Computed values

Compound; System; Theory; Remark; Result
CH2OH* ⟶ HCHO* + H* dissociation on the mixed Ru/Si-terminated (110) facet of RuSi (CsCl type); -; harmonic transition-state theory on r2SCAN+rVV10//rev-vdW-DF2; the same calculation in rev-vdW-DF2 missed its lab check on barriers; "log₁₀ of the forward rate constant kf (s⁻¹) at 200 °C 6.2; log₁₀ of the forward rate constant kf (s⁻¹) at 300 °C 7.3; log₁₀ of the forward rate constant kf (s⁻¹) at 400 °C 8.1; log10 kb (s⁻¹ per site, unit coverages) at 300 °C 5.1"
surface step CH3C(CH3)N* + O* → CH3C(CH2)N* + OH* on the (111) face of molybdenum; -; harmonic transition-state theory on RPBE//rev-vdW-DF2; -; "log10 of the forward reaction rate per site in s⁻¹ at unit coverages and 200 °C 8.3; log10 of the forward reaction rate per site in s⁻¹ at unit coverages and 300 °C 9.1; log10 of the forward reaction rate per site in s⁻¹ at unit coverages and 400 °C 9.7; log10 kb (s⁻¹ per site, unit coverages) at 300 °C 9.0"
the reaction CH3C(C)CH2* → CH2C(C)CH2* + H* on Al-terminated Al3Ta(110); -; harmonic transition-state theory on RPBE//rev-vdW-DF2; -; "log₁₀ of the forward rate constant kf (s⁻¹) at 200 °C 0.3; log₁₀ of the forward rate constant kf (s⁻¹) at 300 °C 2.6; log₁₀ of the forward rate constant kf (s⁻¹) at 400 °C 4.1; log10 kb (s⁻¹ per site, unit coverages) at 300 °C 6.5"
C2H2* → CHC* + H* on Ir(211); -; harmonic transition-state theory on RPBE//rev-vdW-DF2; -; "log₁₀ of the forward rate constant kf (s⁻¹) at 200 °C 9.4; log₁₀ of the forward rate constant kf (s⁻¹) at 300 °C 10.1; log₁₀ of the forward rate constant kf (s⁻¹) at 400 °C 10.6; log10 kb (s⁻¹ per site, unit coverages) at 300 °C 5.4; log10 of the fraction of gas-phase collisions with the surface that lead to reaction at 300 °C 0.0"
surface reaction AlH(CH3)2* + TiCl4* ⟶ AlH(CH3)2Cl* + TiCl3* on the Al-terminated Al3Ti(110) slab; -; harmonic transition-state theory on optB88-vdW//rev-vdW-DF2; "the same calculation in rev-vdW-DF2 missed its lab check on barriers; the program warned about an electronic state"; "log10 of the forward reaction rate per site in s⁻¹ at unit coverages and 200 °C 8.9; log10 of the forward reaction rate per site in s⁻¹ at unit coverages and 300 °C 9.7; log10 of the forward reaction rate per site in s⁻¹ at unit coverages and 400 °C 10.3; log10 kb (s⁻¹ per site, unit coverages) at 300 °C 11.5"
SiClI2_ad → SiClI_ad + I_ad on TiSi2(021) (C49 phase, Si termination, axes b > c > a); -; harmonic transition-state theory on r2SCAN+rVV10//rev-vdW-DF2; "the same calculation in rev-vdW-DF2 missed its lab check on barriers; the surface itself rearranges; an adsorbate has partly split; the barrier may be far too high, as the path may not begin at the reactant's lowest pose"; "log₁₀ of the forward rate constant kf (s⁻¹) at 200 °C 8.9; log₁₀ of the forward rate constant kf (s⁻¹) at 300 °C 9.7; log₁₀ of the forward rate constant kf (s⁻¹) at 400 °C 10.2"
SiCl* → Cl* + Si* on Ru(0001); -; harmonic transition-state theory on rev-vdW-DF2; this method missed its lab check on barriers; "log₁₀ of the forward rate constant kf (s⁻¹) at 200 °C 7.8; log₁₀ of the forward rate constant kf (s⁻¹) at 300 °C 8.6; log₁₀ of the forward rate constant kf (s⁻¹) at 400 °C 9.2; log10 kb (s⁻¹ per site, unit coverages) at 300 °C 6.0"
conversion of Si3H8* + Cl* into SiH3SiH2SiH2* + HCl* on the Si-terminated PtSi(011) slab (bulk cell with b < a < c); -; harmonic transition-state theory on RPBE//rev-vdW-DF2; -; "log10 of the forward reaction rate per site in s⁻¹ at unit coverages and 200 °C -3.2; log10 of the forward reaction rate per site in s⁻¹ at unit coverages and 300 °C -0.6; log10 of the forward reaction rate per site in s⁻¹ at unit coverages and 400 °C 1.3; log10 kb (s⁻¹ per site, unit coverages) at 300 °C 3.8"
reaction Rh(cod)(Cp)* → Rh(Cp)* + cod* on Rh(111) precovered with 3.8 NH per nm²; 1.57 nm² cell, cod: 1,5-cyclooctadiene; harmonic transition-state theory on rev-vdW-DF2; "this method missed its lab check on clean surfaces' barriers; DFT didn't follow the whole path; may be too fast, as any rise to the separated fragments isn't counted"; "log₁₀ of the forward rate constant kf (s⁻¹) at 200 °C -5.4; log₁₀ of the forward rate constant kf (s⁻¹) at 300 °C -2.1; log₁₀ of the forward rate constant kf (s⁻¹) at 400 °C 0.3; log10 of the reactive sticking coefficient at 300 °C, neglecting site blocking by the layer -11.4"
reaction iPr-amd* → CH3CH(CH2)NC(CH3)NCH(CH3)CH3* + H* on Co(0001); iPr-amd: N,N'-diisopropylacetamidinate; harmonic transition-state theory on optB88-vdW//rev-vdW-DF2; the same calculation in rev-vdW-DF2 missed its lab check on barriers; "log₁₀ of the forward rate constant kf (s⁻¹) at 200 °C 3.7; log₁₀ of the forward rate constant kf (s⁻¹) at 300 °C 5.1; log₁₀ of the forward rate constant kf (s⁻¹) at 400 °C 6.2; log10 kb (s⁻¹ per site, unit coverages) at 300 °C 5.0"
Ta(NH3)Cl2_ads → Ta(HCl)(NH2)Cl_ads on TaN(10-11) (ε phase, N surface termination); -; harmonic transition-state theory on optB88-vdW//rev-vdW-DF2; "the same calculation in rev-vdW-DF2 missed its lab check on barriers; further bonds break past the saddle"; "log₁₀ of the forward rate constant kf (s⁻¹) at 200 °C -6.1; log₁₀ of the forward rate constant kf (s⁻¹) at 300 °C -2.8; log₁₀ of the forward rate constant kf (s⁻¹) at 400 °C -0.5; common logarithm of the rate constant of the back reaction in s⁻¹ at 300 °C 6.6"
SiH2I2* → SiH2I* + I* on the Si-terminated CoSi2(111) surface; -; harmonic transition-state theory on RPBE//rev-vdW-DF2; the reactant is unbound in this method, so this means little; "log₁₀ of the forward rate constant kf (s⁻¹) at 200 °C 6.6; log₁₀ of the forward rate constant kf (s⁻¹) at 300 °C 7.7; log₁₀ of the forward rate constant kf (s⁻¹) at 400 °C 8.4"
surface step CH3NC(CH3)NCH2* + O* → CH3NC(CH3)NCH* + OH* on the (111) face of nickel; -; harmonic transition-state theory on optB88-vdW//rev-vdW-DF2; the same calculation in rev-vdW-DF2 missed its lab check on barriers; "log10 of the forward reaction rate per site in s⁻¹ at unit coverages and 200 °C 0.8; log10 of the forward reaction rate per site in s⁻¹ at unit coverages and 300 °C 3.0; log10 of the forward reaction rate per site in s⁻¹ at unit coverages and 400 °C 4.6; log10 kb (s⁻¹ per site, unit coverages) at 300 °C 4.0"
surface dissociation step SiHCl* + * → SiCl* + H* on Si/Ti-terminated Ti5Si3(0001); -; harmonic transition-state theory on rev-vdW-DF2; "this method missed its lab check on barriers; the program warned about an electronic state; the barrier may be too low, as DFT didn't follow the whole path"; "log₁₀ of the forward rate constant kf (s⁻¹) at 200 °C 5.5; log₁₀ of the forward rate constant kf (s⁻¹) at 300 °C 6.8; log₁₀ of the forward rate constant kf (s⁻¹) at 400 °C 7.7; log10 kb (s⁻¹ per site, unit coverages) at 300 °C 1.6"
dissociation of adsorbed SiCl2SiCl3 into adsorbed SiCl3 and SiCl2 on the Si-terminated TaSi2(10-12) surface; -; harmonic transition-state theory on rev-vdW-DF2; this method missed its lab check on barriers; "log₁₀ of the forward rate constant kf (s⁻¹) at 200 °C 6.6; log₁₀ of the forward rate constant kf (s⁻¹) at 300 °C 7.6; log₁₀ of the forward rate constant kf (s⁻¹) at 400 °C 8.3; log10 kb (s⁻¹ per site, unit coverages) at 300 °C 4.4"
surface step CH3N(CH2)CHC(CH2)O* + O* → CH2N(CH2)CHC(CH2)O* + OH* on the (111) face of copper; -; harmonic transition-state theory on r2SCAN+rVV10//rev-vdW-DF2; the same calculation in rev-vdW-DF2 missed its lab check on barriers; "log10 of the forward reaction rate per site in s⁻¹ at unit coverages and 200 °C 7.6; log10 of the forward reaction rate per site in s⁻¹ at unit coverages and 300 °C 8.5; log10 of the forward reaction rate per site in s⁻¹ at unit coverages and 400 °C 9.1; log10 kb (s⁻¹ per site, unit coverages) at 300 °C 7.7"
reaction CH2* → CH* + H* on Si-terminated ZrSi2(021) (axes c < a < b); -; harmonic transition-state theory on r2SCAN+rVV10//rev-vdW-DF2; the same calculation in rev-vdW-DF2 missed its lab check on barriers; "log₁₀ of the forward rate constant kf (s⁻¹) at 200 °C 4.7; log₁₀ of the forward rate constant kf (s⁻¹) at 300 °C 6.1; log₁₀ of the forward rate constant kf (s⁻¹) at 400 °C 7.1; log10 kb (s⁻¹ per site, unit coverages) at 300 °C 1.6"
SiICH2CHCH2_ad → SiCH2CHCH2_ad + I_ad on RhSi(011) (MnP-type, Si-terminated, axes b < a < c); -; harmonic transition-state theory on rev-vdW-DF2; this method missed its lab check on barriers; "log₁₀ of the forward rate constant kf (s⁻¹) at 200 °C 9.7; log₁₀ of the forward rate constant kf (s⁻¹) at 300 °C 10.2; log₁₀ of the forward rate constant kf (s⁻¹) at 400 °C 10.6; log10 kb (s⁻¹ per site, unit coverages) at 300 °C 8.6"
Al(N(CH3)2)(C2H5)(ad) → Al(C2H5)(ad) + N(CH3)2(ad) on γ-TiAl(110) (Al termination); -; harmonic transition-state theory on rev-vdW-DF2; this method missed its lab check on barriers; "log₁₀ of the forward rate constant kf (s⁻¹) at 200 °C 6.0; log₁₀ of the forward rate constant kf (s⁻¹) at 300 °C 7.4; log₁₀ of the forward rate constant kf (s⁻¹) at 400 °C 8.3; log10 kb (s⁻¹ per site, unit coverages) at 300 °C 8.6"
reaction cyclo[CH(SiH3)CHCHCHCH]* → cyclo[CH(SiH2)CHCHCHCH]* + H* on Si-terminated TiSi(210) (axes b < c < a); -; harmonic transition-state theory on optB88-vdW//rev-vdW-DF2; the same calculation in rev-vdW-DF2 missed its lab check on barriers; "log₁₀ of the forward rate constant kf (s⁻¹) at 200 °C 11.2; log₁₀ of the forward rate constant kf (s⁻¹) at 300 °C 11.6; log₁₀ of the forward rate constant kf (s⁻¹) at 400 °C 11.8; log10 kb (s⁻¹ per site, unit coverages) at 300 °C 11.1; log10 of the fraction of gas-phase collisions with the surface that lead to reaction at 300 °C 0.0"
dissociation of Mo(OH)Cl2* into MoCl2* and OH* on Mo/N-terminated β-Mo2N(001); -; harmonic transition-state theory on r2SCAN+rVV10//rev-vdW-DF2; the same calculation in rev-vdW-DF2 missed its lab check on barriers; "log₁₀ of the forward rate constant kf (s⁻¹) at 200 °C 6.4; log₁₀ of the forward rate constant kf (s⁻¹) at 300 °C 7.6; log₁₀ of the forward rate constant kf (s⁻¹) at 400 °C 8.4; log10 kb (s⁻¹ per site, unit coverages) at 300 °C 10.0"
reaction SiF* + H* → HF* + Si* on Mo/Si-terminated tetragonal MoSi2(110); -; harmonic transition-state theory on rev-vdW-DF2; "this method missed its lab check on barriers; a lower path, on which other bonds change too, may exist"; "log10 of the forward reaction rate per site in s⁻¹ at unit coverages and 200 °C -7.7; log10 of the forward reaction rate per site in s⁻¹ at unit coverages and 300 °C -4.1; log10 of the forward reaction rate per site in s⁻¹ at unit coverages and 400 °C -1.5; log10 kb (s⁻¹ per site, unit coverages) at 300 °C 5.7"
IrSi(011) surface reaction cyclo[CH(SiI2)CHCHCHCH]* → cyclo[CH(SiI)CHCHCHCH]* + I* (silicon termination, unit cell with b < a < c); -; harmonic transition-state theory on rev-vdW-DF2; this method missed its lab check on barriers; "log₁₀ of the forward rate constant kf (s⁻¹) at 200 °C 11.2; log₁₀ of the forward rate constant kf (s⁻¹) at 300 °C 11.4; log₁₀ of the forward rate constant kf (s⁻¹) at 400 °C 11.6; log10 kb (s⁻¹ per site, unit coverages) at 300 °C 10.8"
CH3CH(CH3)NC(CH3)NC(CH)CH3(a) → CH3CH(CH3)NCCH3(a) + CH3C(CH)N(a), NiAl(110), Al/Ni termination; -; harmonic transition-state theory on RPBE//rev-vdW-DF2; -; "log₁₀ of the forward rate constant kf (s⁻¹) at 200 °C 0.4; log₁₀ of the forward rate constant kf (s⁻¹) at 300 °C 2.6; log₁₀ of the forward rate constant kf (s⁻¹) at 400 °C 4.2; log10 kb (s⁻¹ per site, unit coverages) at 300 °C 2.3"